At the DFT-PBEsol level, HfNb2CN2(110) [I4mm] (d_slab = 6.7 Å) shows an electron work function of 3.0 eV.